Calculated properties

We ran r2SCAN+rVV10 on an α-In2Se3-type In2S3 bilayer with the fourfold sides facing outward, sliding AbBcA BaCcB → AbBcA CbAaC (vertical pressure Pz = 1 GPa, site labels in bottom-up order, uppercase anions) (remark: this method missed its lab check; a layer's own planes slip at some shifts, so it may keep its form only by symmetry) and found that its width of a shear domain wall (Frenkel-Kontorova model) is 2.90 nm.
When antiparallel CdI2-type ZnI2 bilayer, sliding path from AbC AcB stacking to AbC BaC stacking (site order: bottom to top, uppercase = anion) is calculated with rev-vdW-DF2 (remark: the same calculation in r2SCAN+rVV10 missed its lab check; sensitive to the choice of valence shells), the width of a shear domain wall (Frenkel-Kontorova model) is 2.80 nm.
When an antiparallel MgCl2 bilayer undergoing an interlayer translation from the AbC AcB to the AbC BaC registry (site order: bottom to top, uppercase = anion) is calculated with LDA (remark: the same calculation in r2SCAN+rVV10 missed its lab check), the width of a shear domain wall (Frenkel-Kontorova model) is 3.69 nm.
When a bilayer of WSSe (Se-W-S from the bottom) on WSSe (S-W-Se from the bottom) sliding from AbA BcB to AbA CaC stacking (at -2% biaxial strain, sites lettered from the bottom, anions in capitals) is calculated with rev-vdW-DF2 (remark: the same calculation in r2SCAN+rVV10 missed its lab check; sensitive to the choice of valence shells), the width of a shear domain wall (Frenkel-Kontorova model) is 4.74 nm.
We ran rev-vdW-DF2 on a bilayer of SnSSe (S-Sn-Se from the bottom) on SnSSe (Se-Sn-S from the bottom) sliding from AcB CaB to AcB AbC stacking (sites lettered from the bottom, anions in capitals) (remark: the same calculation in r2SCAN+rVV10 missed its lab check; sensitive to the choice of valence shells) and found that its width of a shear domain wall (Frenkel-Kontorova model) is 3.15 nm.